First-principles data

Formula & Space group & Functional & E_f [eV/atom] \\
\hline
hexagonal LaSF & P-6m2, no. 187 & GGA-PBEsol & -3.09 \\